Computed values

Ca2MgCu4 (space group I4/mcm), (101) surface, 12.0 Å film by PBEsol => surface energy per unit area 0.95 J/m²
SnNi2Hf2 (space group No. 136), (100) facet, 3.5 Å thick film by r2SCAN+rVV10 => electron work function 3.95 eV
Pb3SSeTe (space group No. 11), (110) facet, 7.7 Å thick film by r2SCAN+rVV10 => theoretical lowest direct bandgap 1.618 eV
Cd2HgSeTe2 (space group C2) by r2SCAN => lattice constant a 7.681 angstrom, unit-cell parameter b 4.499 angstrom, c-axis length 10.34 angstrom
CaTi2Ir3 (space group P4/mmm), (101) surface, 8.7 Å film by r2SCAN+SOC => density of states within about 0.2 eV of the Fermi energy 0.523 states/eV per atom
Bi2YbO4Cl (space group No. 123), V(O)[0] center, 32-atom host supercell by r2SCAN (remark: doubtful: the average over energy may be far from the value at the Fermi level itself, and can even change the other way) => density of states within about 0.4 eV of the Fermi energy 0.392 states/eV per atom
NbTa2AsP2 (space group No. 38), (110) facet, 9.5 Å thick film by PBEsol => surface energy per unit area 2.98 J/m²
Nb3Ti3Hf2C4 (space group No. 156), P(C) center (site 3 of 4), 1 of 16 replaced by r2SCAN+rVV10+SOC => density of states within about 0.4 eV of the Fermi energy 0.627 states/eV per atom